Compound & Method & Remark & Result \\
\hline
orthorhombic InI(010)/tetragonal BaHfN$_{2}$(001) heterostructure & r2SCAN+rVV10 with HSE06 band edges & - & VBO (InI − BaHfN$_{2}$) -0.46 eV; CBO (InI − BaHfN$_{2}$) -1.19 eV \\
Cu(111)/Ta$_{2}$C(01−11) stack & r2SCAN+rVV10 & - & work of separation (WoS) 3.29 J/m²; work of adhesion (capped at twice the metal surface energy) 3.29 J/m²; contact angle θ 39 degrees; equilibrium interfacial distance d$_{0}$ 2.10 Å \\
monolayer WSeS stacked on monolayer PdS$_{2}$ & r2SCAN+rVV10 with HSE06 band edges & this method failed a lab check: barrier for holes & VBO (PdS$_{2}$ − WSeS) -0.309 eV \\
β-BaO$_{2}$H$_{2}$(001)/triclinic HfZrO$_{4}$(101) [baddeleyite (-101)] heterostructure & r2SCAN+rVV10 with HSE06 band edges & - & VBO (BaO$_{2}$H$_{2}$ − HfZrO$_{4}$) 0.22 eV; CBO (BaO$_{2}$H$_{2}$ − HfZrO$_{4}$) 1.33 eV \\
amorphous Y1O0.91N0.39 on monolayer MoS2 & dielectric-dependent PBE0 & a learned potential made the glass; this method failed its lab check & calculated E$_{g}$,ins 3.440 eV \\
fcc Ni(111) grown on hexagonal TlInS$_{2}$(0001) & r2SCAN+rVV10 & this method failed a lab check: work of separation & work of interfacial separation 0.83 J/m² \\
crystalline W electrode on a-HfSiO$_{4}$, with 2 interfacial O atoms per nm² & r2SCAN & a learned potential made the glass; this method failed its lab check & effective gate work function φ$_{m}$,eff 4.369 eV \\
Cr(110) on NiSi(011) (MnP structure) & r2SCAN+rVV10 & - & equilibrium interfacial distance d$_{0}$ 1.89 Å \\